DFT results

[BEEF-vdW] GeSiCSn [Pmm2], (010) surface, 5.6 Å film: density of states within about 0.2 eV of the Fermi energy = 0.480 states/eV per atom
[DFT (r2SCAN)] Co2La2Mg [P4/mbm]: volume per atom = 22.3 Å³ per atom
[PBEsol+DMFT] RhSr2, film with its surfaces parallel to the (111) planes, ~8 Å thick, outermost Sr replaced by La: largest lasting magnetic moment of any d shell in the paramagnetic regime = 0.000 μB, largest instantaneous d-electron local moment = 1.073 μB, mass enhancement factor = 1.018
[DFT (r2SCAN)] AsBaNiPV [C222_1]: mass density = 5.749 g/cm3, mean NN distance = 2.540 Å, unit-cell edge length a = 5.615 Å, lattice parameter b = 12.96 Å, c lattice constant = 5.604 Å, mean separation ⟨d⟩ between phosphorus and its 4 closest neighbors = 2.307 Å
[hybrid DFT (HSE06)] (100)-oriented As2Ga2InSb surface [Imm2], 6.3 Å thick film: E_vac − E_CBM = 4.35 eV
[DFT (PBEsol)] (11-20)-oriented CdHgSSe surface [P3m1], 8.5 Å thick film: E_vac − E_CBM = 4.51 eV
[PET-MAD-S 1.6 (machine-learned potential)] AuBa2Si [R3m]: stiffness matrix element C44 = 3.90 GPa, VRH Poisson's ratio = 0.245
[DFT (r2SCAN)] Cd2Hg3S2Se3 [Cm]: mean separation ⟨d⟩ between cadmium and its 4 closest neighbors = 2.619 Å, mean separation ⟨d⟩ between mercury and its 4 closest neighbors = 2.635 Å
[hybrid DFT (HSE06)] GaSn3Zr5 [P6_3/mcm], tin-site aluminum (Al_Sn), substitution level 1/12: density of states within about 0.4 eV of the Fermi energy = 0.518 states/eV per atom
[DFT (r2SCAN)] cubic CaO3Si perovskite, calcium-site barium (Ba_Ca), substitution level 1/8: unit-cell edge length a = 3.601 Å, ⟨d⟩ from the doped site to its 12 NNs = 2.620 Å, per-atom volume change ΔV/V_0 = 2.509 %
[DFT (PBEsol)] 1T-CrTe2, ultrathin sheet, 1 ML: total magnetic moment per atom = 0.80 μB/atom
[DFT (PBEsol)] BiGa2Sn2 [I4/mmm], neutral bismuth monovacancy (V_Bi), supercell of 25 atoms: density of states within about 0.4 eV of the Fermi energy = 0.498 states/eV per atom